First-principles data

Within LDA, Si2CGe in I-42d is found to have a volume of 14.6 Å3/atom.
Within GGA-PBEsol, Ge1 S1 Se1 Sr1 in P4/mmm is found to have a volume of 24.8 Å3/atom.